| Compound | System | Method | Remark | Result |
|---|---|---|---|---|
| solid Hf(C14H25N2)2(NMe2)2 (C14H25N2 has SMILES CC(=NC1CCCCC1)[N-]C1CCCCC1) | hypothetical molecular crystal built by substitution into the Zr analogue's structure, P21/c, 4 f.u. per primitive cell | r²SCAN+rVV10//rev-vdW-DF2 | the same calculation in rev-vdW-DF2 missed its lab check on differences between like compounds | sublimation energy at 0 K without ZPE 188.3 kJ mol⁻¹; molar enthalpy of sublimation at T = 298 K, taken as the electronic sublimation energy minus 2RT 183.4 kJ mol⁻¹ |
| solid Sr(C13H25N2)2 (C13H25N2 has SMILES CC(=CC(C)=NC(C)(C)C)[N-]C(C)(C)C) | molecular crystal, space group P21/c, 4 formula units per primitive cell | rev-vdW-DF2 | this method missed its lab check on differences between like compounds; this functional's sublimation energies depend on the pseudopotentials | sublimation energy at 0 K without ZPE 149.8 kJ mol⁻¹; molar enthalpy of sublimation at T = 298 K, taken as the electronic sublimation energy minus 2RT 144.9 kJ mol⁻¹; rigid-molecule static sublimation energy (in-crystal molecular geometry) 157.8 kJ mol⁻¹; single-molecule energy change on optimisation in vacuo from the solid-state geometry -8.0 kJ mol⁻¹ |
| solid Ba(C11H14F6NO3)2 (C11H14F6NO3 has SMILES CCOCCOCCN=C(C=C([O-])C(F)(F)F)C(F)(F)F) | molecular crystal structure, sp. gr. P21, primitive cell containing 4 f.u. | PBE0-D4//rev-vdW-DF2 | the same calculation in rev-vdW-DF2 missed its lab check on differences between like compounds | sublimation energy at 0 K without ZPE 153.7 kJ mol⁻¹; molar enthalpy of sublimation at T = 298 K, taken as the electronic sublimation energy minus 2RT 148.8 kJ mol⁻¹; DFT-D4 dispersion term in the electronic sublimation energy 161.9 kJ mol⁻¹ |
| solid Fe(C17H29)(P5) (C17H29 has SMILES CC(C)(C)c1cc(C(C)(C)C)[c-](C(C)(C)C)c1) | P21/c molecular crystal with 4 formula units in the primitive unit cell | rev-vdW-DF2 | this method missed its lab check on differences between like compounds; this functional's sublimation energies depend on the pseudopotentials | sublimation energy at 0 K without ZPE 137.1 kJ mol⁻¹; molar enthalpy of sublimation at T = 298 K, taken as the electronic sublimation energy minus 2RT 132.1 kJ mol⁻¹; rigid-molecule static sublimation energy (in-crystal molecular geometry) 140.6 kJ mol⁻¹; single-molecule energy change on optimisation in vacuo from the solid-state geometry -3.6 kJ mol⁻¹ |
| solid W(C11H19N2)2(NtBu)Cl2 (C11H19N2 has SMILES CC(C)(C)c1cc(C(C)(C)C)[n-]n1) | molecular crystal, space group P21/c, 4 formula units per primitive cell, hypothetical packing copied from the Mo analogue, an ordered model of a disordered crystal | PBE0-D4//rev-vdW-DF2 | the same calculation in rev-vdW-DF2 missed its lab check on differences between like compounds | sublimation energy at 0 K without ZPE 142.3 kJ mol⁻¹; molar enthalpy of sublimation at T = 298 K, taken as the electronic sublimation energy minus 2RT 137.4 kJ mol⁻¹; DFT-D4 dispersion term in the electronic sublimation energy 158.8 kJ mol⁻¹ |
| solid W(C8H10O2)(CO)3 (C8H10O2 has SMILES COc1cccc(OC)c1) | Pnma molecular solid, Z = 8, packing assumed isostructural with the Cr analogue (hypothetical) | r²SCAN+rVV10//rev-vdW-DF2 | the same calculation in rev-vdW-DF2 missed its lab check on differences between like compounds | sublimation energy at 0 K without ZPE 145.3 kJ mol⁻¹; molar enthalpy of sublimation at T = 298 K, taken as the electronic sublimation energy minus 2RT 140.3 kJ mol⁻¹ |
| solid Ni(C9H21Si2)2 (C9H21Si2 has SMILES C[Si](C)(C)C=C[CH-][Si](C)(C)C) | molecular crystal, space group P-1 | r²SCAN+rVV10//rev-vdW-DF2 | the same calculation in rev-vdW-DF2 missed its lab check on differences between like compounds | sublimation energy at 0 K without ZPE 122.7 kJ mol⁻¹; subl. enthalpy (298 K) 119.6 kJ mol⁻¹ |
| solid Al(C13H30N3S)(Me)2 (C13H30N3S has SMILES CC(C)(C)N=S(C)(=NC(C)(C)C)[N-]C(C)(C)C) | molecular crystal, P21/c, Z = 8 (primitive cell), ordered model of the disordered structure | r²SCAN+rVV10//rev-vdW-DF2 | the same calculation in rev-vdW-DF2 missed its lab check on differences between like compounds | sublimation energy at 0 K without ZPE 113.2 kJ mol⁻¹; molar enthalpy of sublimation at T = 298 K, taken as the electronic sublimation energy minus 2RT 108.2 kJ mol⁻¹ |
| solid Cu(hfac)2(C5H6N2) (C5H6N2 has SMILES Cc1ccncn1) | I41/a molecular crystal with 8 formula units in the primitive unit cell | r²SCAN-D4//rev-vdW-DF2 | the same calculation in rev-vdW-DF2 missed its lab check on differences between like compounds | sublimation energy at 0 K without ZPE 146.8 kJ mol⁻¹; molar enthalpy of sublimation at T = 298 K, taken as the electronic sublimation energy minus 2RT 141.8 kJ mol⁻¹; DFT-D4 dispersion term in the electronic sublimation energy 79.7 kJ mol⁻¹ |
| solid PbZn(hfac)4 | molecular crystal, P21/c, Z = 8 (primitive cell), ordered model of the disordered structure | rev-vdW-DF2 | this method missed its lab check on differences between like compounds; the crystal wasn't fully relaxed; this functional's sublimation energies depend on the pseudopotentials | sublimation energy at 0 K without ZPE 173.3 kJ mol⁻¹; molar enthalpy of sublimation at T = 298 K, taken as the electronic sublimation energy minus 2RT 168.3 kJ mol⁻¹; rigid-molecule static sublimation energy (in-crystal molecular geometry) 199.5 kJ mol⁻¹; single-molecule energy change on optimisation in vacuo from the solid-state geometry -26.2 kJ mol⁻¹ |
| solid Co(phen)(acac)2 | molecular crystal, space group Pbcn, 4 formula units per primitive cell | r²SCAN+rVV10//rev-vdW-DF2 | the same calculation in rev-vdW-DF2 missed its lab check on differences between like compounds | sublimation energy at 0 K without ZPE 192.1 kJ mol⁻¹; molar enthalpy of sublimation at T = 298 K, taken as the electronic sublimation energy minus 2RT 187.1 kJ mol⁻¹ |
| solid V(S2CNEt2)3 | molecular crystal, space group P21/c, 4 formula units per primitive cell | r²SCAN-D4//rev-vdW-DF2 | the same calculation in rev-vdW-DF2 missed its lab check on differences between like compounds | sublimation energy at 0 K without ZPE 183.4 kJ mol⁻¹; molar enthalpy of sublimation at T = 298 K, taken as the electronic sublimation energy minus 2RT 178.4 kJ mol⁻¹; DFT-D4 dispersion term in the electronic sublimation energy 110.3 kJ mol⁻¹ |
| solid Ga(C9H15N2)2(Me) (C9H15N2 has SMILES CC(C)(C)NCc1ccc[n-]1) | molecular crystal, space group P21/c, 8 formula units per primitive cell, hypothetical packing copied from the Al analogue | r²SCAN-D4//rev-vdW-DF2 | the same calculation in rev-vdW-DF2 missed its lab check on differences between like compounds | sublimation energy at 0 K without ZPE 126.9 kJ mol⁻¹; molar enthalpy of sublimation at T = 298 K, taken as the electronic sublimation energy minus 2RT 122.0 kJ mol⁻¹; DFT-D4 dispersion term in the electronic sublimation energy 82.2 kJ mol⁻¹ |
| solid Sr(C11H14F6NO3)2 (C11H14F6NO3 has SMILES CCOCCOCCN=C(C=C([O-])C(F)(F)F)C(F)(F)F) | molecular crystal, space group P21, 4 formula units per primitive cell, hypothetical packing copied from the Ba analogue | PBE0-D4//rev-vdW-DF2 | the same calculation in rev-vdW-DF2 missed its lab check on differences between like compounds | sublimation energy at 0 K without ZPE 134.3 kJ mol⁻¹; molar enthalpy of sublimation at T = 298 K, taken as the electronic sublimation energy minus 2RT 129.3 kJ mol⁻¹; DFT-D4 dispersion term in the electronic sublimation energy 154.1 kJ mol⁻¹ |
| solid Ti(C9H20N3)2Cl2 (C9H20N3 has SMILES CCN=C([N-]C(C)(C)C)N(C)C) | disordered molecular solid treated as ordered, P21/c symmetry, primitive cell of 4 formula units, packing assumed from the corresponding zirconium compound | r²SCAN+rVV10//rev-vdW-DF2 | the same calculation in rev-vdW-DF2 missed its lab check on differences between like compounds | sublimation energy at 0 K without ZPE 171.8 kJ mol⁻¹; molar enthalpy of sublimation at T = 298 K, taken as the electronic sublimation energy minus 2RT 166.9 kJ mol⁻¹ |
| solid Ta(C5H15N2Si)(NtBu)(NMe2)2 (C5H15N2Si has SMILES CN(C)[N-][Si](C)(C)C) | P21/c molecular crystal with 8 formula units in the primitive unit cell | r²SCAN-D4//rev-vdW-DF2 | the same calculation in rev-vdW-DF2 missed its lab check on differences between like compounds | sublimation energy at 0 K without ZPE 101.2 kJ mol⁻¹; molar enthalpy of sublimation at T = 298 K, taken as the electronic sublimation energy minus 2RT 96.3 kJ mol⁻¹; DFT-D4 dispersion term in the electronic sublimation energy 70.7 kJ mol⁻¹ |